DFT-HSE06 run on CsSrBr3 (R-3), neutral Xe interstitial, 30-atom cell finished: calculated largest Eg near the Fermi energy = 5.460 eV, calculated electronic gap between occupied and empty levels = 5.460 eV